DFT results

With HSE06 hybrid DFT, we obtain for the C–S complex (C_{Si}–S_{C}) in 4H-SiC (4H polytype, charge +1, spin 1/2, on the hexagonal site of C and the quasi-cubic site of Si, about Cs symmetry, nucleus: C with 1 C at 1.56 Å and 3 Si at 1.89 to 1.96 Å, 1.56 Å from the atom with the most spin, mean of 2 alike) a ¹³C hyperfine A-tensor eigenvalue closest to zero of -13.1 MHz, a principal ¹³C hyperfine coupling constant of intermediate magnitude of -17.0 MHz, a largest-magnitude principal value of the ¹³C hyperfine tensor of -18.7 MHz and a part of the ¹³C hyperfine constant a_iso due to core-electron spin polarization of 1.26 MHz.